{"formula": "NiCoS₂", "sg": "R3̄m", "xc": "RPA@PBEsol", "remark": "doubtful: it includes the strain energy of another functional's geometry", "formation energy per atom [eV/atom]": -0.26}
{"formula": "ScGaCO", "sg": "R3̄m", "case": "with the lattice vectors of ScAlCO", "xc": "r²SCAN", "mean NN distance [Å]": 2.024, "avg. NN distance at the Ga site (4 neighbors) [Å]": 1.992}